Simulation summary

crystal, space group, case, method, remark, result
Re3MoS4Te4, "R3m, no. 160", "neutral molybdenum antisite on the tellurium site (MoTe) (next to 3 Re), 48 atoms per supercell", PBE, -, density of states within about 0.4 eV of the Fermi energy 0.289 states/eV per atom
Zr3CN2, P-3m1, "neutral N vacancy, 24-atom cell", PBE, -, density of states within about 0.4 eV of the Fermi energy 0.310 states/eV per atom
NiMnCoCu, "P4mm, no. 99", -, PBE, -, density of states within about 0.4 eV of the Fermi energy 0.987 states/eV per atom; spin polarization around the Fermi energy 14.17 %; maximum local spin moment 2.580 Bohr magnetons
FeNi3, "I4/mmm, no. 139", "platinum dopant on a nickel site (PtNi) (site 1 of 2), 1/24 substitution", PBEsol, -, density of states within about 0.4 eV of the Fermi energy 0.976 states/eV per atom; spin polarization around the Fermi energy -51.77 %; total spin magnetic moment of the cell 36.09 Bohr magnetons; maximum local spin moment 2.765 Bohr magnetons
SnSi5GeC5, "Pm, no. 6", -, PBEsol, -, density of states within about 0.4 eV of the Fermi energy 0.079 states/eV per atom
SnLiSr, "P63/mmc, no. 194", "indium dopant on a tin site (InSn), with 25% indium", RPBE, -, density of states within about 0.4 eV of the Fermi energy 0.290 states/eV per atom
W2CTa, R-3m, "Bi substituting for Ta, 1 in 7", r²SCAN, -, density of states within about 0.4 eV of the Fermi energy 0.490 states/eV per atom
CuPtCo, "P3m1, no. 156", -, AM05, -, density of states within about 0.4 eV of the Fermi energy 0.949 states/eV per atom; spin polarization around the Fermi energy -62.64 %; maximum local spin moment 1.836 Bohr magnetons
NbMoCN, R3m, -, PBE, -, density of states within about 0.4 eV of the Fermi energy 0.422 states/eV per atom
ditantalum silicide, "I4/mcm, no. 140", -, AM05, -, density of states within about 0.4 eV of the Fermi energy 0.587 states/eV per atom
La5Ca3Sr6, "Pm, no. 6", -, MS2, -, density of states within about 0.4 eV of the Fermi energy 1.532 states/eV per atom
In2BP2As, "I-4m2, no. 119", -, PBEsol, -, density of states within about 0.4 eV of the Fermi energy 0.126 states/eV per atom
Mo2VNbS8, "P-6m2, no. 187", "neutral interstitial vanadium, 36 atoms per supercell", rVV10, -, density of states within about 0.4 eV of the Fermi energy 0.397 states/eV per atom; spin polarization around the Fermi energy -5.87 %; total spin magnetic moment of the cell 4.221 Bohr magnetons; maximum local spin moment 1.549 Bohr magnetons
ordered Zr1.5Ti0.5N, "Amm2, no. 38", "neutral nitrogen vacancy defect (VN) (next to 2 Ti and 4 Zr), 24 atoms per supercell", PBE, -, density of states within about 0.4 eV of the Fermi energy 0.662 states/eV per atom
VTeSe, -, sheet, LDA, -, density of states within about 0.4 eV of the Fermi energy 0.723 states/eV per atom; spin polarization around the Fermi energy -8.86 %; maximum local spin moment 0.645 Bohr magnetons
4H hexagonal metallic silver, -, "gold at a substitutional site (AuAg) (site 2 of 2), with 25% gold", PBEsol, doubtful, density of states within about 0.4 eV of the Fermi energy 0.272 states/eV per atom
Ti3MoSe4Te3S, Pm, -, PBE+D3(BJ), -, density of states within about 0.4 eV of the Fermi energy 0.632 states/eV per atom
Ti4Hf2C3N3, "C2, no. 5", -, PBE, -, density of states within about 0.4 eV of the Fermi energy 0.312 states/eV per atom
ordered Zr0.5Ti0.5Si2, "Amm2, no. 38", "antimony dopant on a silicon site (SbSi) (site 4 of 4), 1/20 substitution", PBEsol, -, density of states within about 0.4 eV of the Fermi energy 0.321 states/eV per atom
WNbS3Te, "P3m1, no. 156", "arsenic dopant on a sulfur site (AsS) (site 2 of 3), 1/12 substitution", revTPSS, doubtful, density of states within about 0.4 eV of the Fermi energy 0.490 states/eV per atom
antifluorite diiridium phosphide, -, "tellurium dopant on a phosphorus site (TeP), 1/8 substitution", rSCAN, -, density of states within about 0.4 eV of the Fermi energy 0.271 states/eV per atom
CuAl7, C2/m, -, r²SCAN, -, density of states within about 0.4 eV of the Fermi energy 0.345 states/eV per atom
Zr2CN, "R-3m, no. 166", "oxygen dopant on a carbon site (OC), 1/7 substitution", PBE, -, density of states within about 0.4 eV of the Fermi energy 0.251 states/eV per atom
hafnium diboride, "Cmmm, no. 65", -, PBE, -, density of states within about 0.4 eV of the Fermi energy 0.091 states/eV per atom